formula, system, method, "Bader atomic charge of the W atom taking part in the reaction, at the transition state [e]", "Bader atomic charge of the C atom taking part in the reaction, at the transition state [e]", "Bader atomic charge of the H atom taking part in the reaction, at the transition state [e]"
bare W(110), "reaction Hf(NEtMe)4 → C12H31HfN4* + H* (by C-H scission; Hf(NEtMe)4 = tetrakis(ethylmethylamido)hafnium) at a full inhibitor layer of butanethiol (bound by BuSH → C4H9* + S* + ½ H2; 2.7 per nm²), less one molecule per cell,, 1.48 nm² cell", r²SCAN+rVV10, 0.17, 0.49, -0.34